Task: estimate the r2SCAN+SOC result for a substitutional Y impurity at the Pd site (YPd) in C11b Ti₂Pd (sublattice concentration 1/9) (remark: doubtful: it includes the strain energy of another functional's geometry).
Answer: energy of substitution 3.17 eV

Q: What does SevenNet-0 (machine-learned potential) give for a neutral N monovacancy (VN) (next to 3 Cr and 3 Ti) in Ti₄CrCN₄ (space group No. 166) (40-atom supercell, referenced to the pure elements)?
A: The energy of formation is 0.96 eV.

Task: estimate the r²SCAN result for the (110) surface of LaAuIn (space group Pnma) (8.1 Å film).
Answer: N(E) within ~0.2 eV of EF 0.537 states/eV per atom

Task: estimate the PET-OMat-S (machine-learned potential) result for a (101̄0)-oriented surface of Sc₃Rh₂PdGa₃ (space group No. 189) (slab thickness = 18.6 Å).
Answer: γ_surf 1.53 J m-2

Task: estimate the HSE06 result for Co3NiSiGe (space group Pmn21).
Answer: N(E) within ~0.4 eV of EF 0.244 states/eV per atom, degree of spin polarisation around EF 1.36 % and largest atomic spin magnetic moment 1.655 μB

Task: estimate the r²SCAN result for NaCu3Hg2Ge2S8 (space group C2).
Answer: mean atomic volume 21.0 Å^3/atom

Task: estimate the TASK result for ordered K₀.₂₅Na₀.₇₅HS (space group No. 1) (remark: doubtful).
Answer: orientationally averaged effective hole mass (harmonic average) 2.828 m0

Task: estimate the r2SCAN0 result for Al₆C₃N₂ (space group No. 166).
Answer: theoretical energy separation between the highest filled and lowest empty states 1.309 eV